Computed values

crystal & case & functional & remark & result \\
\hline
non-crystalline Al3O3N & reaction Al-N + H2O → Al-OH + H-N of one molecule with one Al-N bond, at one 1.87 Å bond picked for a low transition state, with the attacked Al bonded to 2 O and 2 N, and the leaving N to 4 Al at angles of 82°, 110° and 156° to the bond, at the transition state & r2SCAN+rVV10 & a learned potential made the glass & net Bader charge of the aluminum atom under attack 2.48 e; partial charge (Bader) on the leaving N -2.29 e; AIM charge on the oxygen atom from the reactant molecule -1.39 e; Bader charge on the transferred H atom 0.57 e \\
non-crystalline Al2O3 & reaction Al-O + CH3OH → Al-OCH3 + H-O of one molecule with one Al-O bond, at one 1.91 Å bond picked as typical, with the attacked Al bonded to 5 O, and the leaving O to 4 Al at angles of 91°, 92° and 156° to the bond, with the molecule beside it, before it reacts & r2SCAN+rVV10 & a learned potential made the glass; other bonds change too & net Bader charge of the aluminum atom under attack 2.52 e; partial charge (Bader) on the leaving O -1.67 e; AIM charge on the oxygen atom from the reactant molecule -1.29 e; Bader charge on the transferred H atom 0.66 e \\
amorphous AlN & reaction Al-N + H2 → Al-H + H-N of one molecule with one Al-N bond, at one 1.9 Å bond picked as typical, with the attacked Al bonded to 4 N, and the leaving N to 4 Al at angles of 112°, 116° and 121° to the bond, with the molecule beside it, before it reacts & r2SCAN+rVV10 & a learned potential made the glass & net Bader charge of the aluminum atom under attack 2.42 e; partial charge (Bader) on the leaving N -2.38 e; net atomic charge of the molecule's attacking H from Bader analysis -0.07 e; Bader charge on the transferred H atom -0.06 e \\
amorphous Zr2Al2O7 & reaction Al-O + HF → Al-F + H-O of one molecule with one Al-O bond, at one 1.84 Å bond picked for a low transition state, with the attacked Al bonded to 5 O, and the leaving O to 2 Al and 1 Zr at angles of 99° and 106° to the bond, in the product & r2SCAN+rVV10 & a learned potential made the glass; other bonds change too; the molecule falls apart with no barrier; the attacked bond doesn't fully break & net Bader charge of the aluminum atom under attack 2.53 e; partial charge (Bader) on the leaving O -1.45 e; AIM charge on the fluorine atom from the reactant molecule -0.84 e; Bader charge on the transferred H atom 0.64 e \\
non-crystalline MgAl2O4 & reaction Al-O + H2O → Al-OH + H-O of one molecule with one Al-O bond, at one 1.83 Å bond picked for a low transition state, with the attacked Al bonded to 4 O, and the leaving O to 3 Al at angles of 112° and 131° to the bond, before the molecule comes & r2SCAN+rVV10 & a learned potential made the glass & net Bader charge of the aluminum atom under attack 2.48 e; partial charge (Bader) on the leaving O -1.68 e \\